formula & system & method & remark & result \\
\hline
a-InGaZnO$_4$ & O atom (bonded to 2 In and 2 Ga; 2.88 Å from the defect) at interstitial H (charge -1; as a hydroxyl; nearest metals In at 2.6 Å, Zn at 2.6 Å, Ga at 2.7 Å, In at 2.7 Å and In at 2.7 Å) & r²SCAN & not checked against measurements; a learned potential made the glass; metals trap two of the electrons, and in HSE06 such forms are almost never as stable as charge +1; without the cell's charged background, about 0.2 eV higher per unit of positive charge; with the core hole its sign may differ & initial-state O 1s binding-energy shift (relative to its element's mean in the defect-free film) -0.41 eV; initial-state O 1s binding-energy shift (relative to the same atom without the defect) -0.05 eV \\
amorphous SiO$_2$ with 4.1 OH/nm² & reaction O-H* + EtI → O-C2H5* + HI (EtI = iodoethane), 1.45 nm² cell & r²SCAN+rVV10 & this method missed its lab check on barriers; one patch of a glass that a learned potential made; the slab has a lower form & activation barrier (from the adsorbed state) 2.00 eV; transition-state energy (relative to the separated reactants) 1.26 eV \\